Simulation summary

Within PBEsol, TiO [P42/mmc] (at 10 GPa) is found to have a mean Fermi speed of 2.089 10⁵ m/s.

SnZrS2Se2 [Cm] (-2.4% biaxial strain in the (100) plane) was studied in r²SCAN+D3(BJ), where its longest Se bond length in the first coordination shell equals 2.732 Å and its strain along the (100) plane normal equals 1.591 %.